RPBE predicts that B2 NiAl in Pm-3m (remark: doubtful) has an average electron speed at the Fermi level of 6.830 10⁵ m/s.
DFT-LDA gives Li4AgCl5 in R-3m (+2% strain applied along the [11-20] axis) a calculated direct band gap of 3.594 eV.
DFT (PBEsol) gives PbCdS2O6 in Pm (+3% uniaxial strain along [001]) a mean strain normal to the load axis of -0.861 %.
PET-OMat-S (machine-learned potential) gives Ga7P2As5 in R3m an atomic volume of 23 Å³ per atom.